Calculated properties

crystal; system; functional; result
non-polar orthorhombic (Pbcn) HfO2 with C on 3.12% of the cation sites; stress-free, one quasi-random Hf31CO64 cell; r²SCAN+rVV10; "average Bader charge of C 2.36 e; average Bader charge of Hf 2.73 e; average Bader charge of O -1.36 e"
non-polar orthorhombic (Pbcn) Hf0.5Zr0.5O2 with C on 6.25% of the cation sites; stress-free, one quasi-random Hf15Zr15C2O64 cell; r²SCAN+rVV10; "average Bader charge of C 2.36 e; average Bader charge of Hf 2.72 e; average Bader charge of Zr 2.69 e; average Bader charge of O -1.34 e"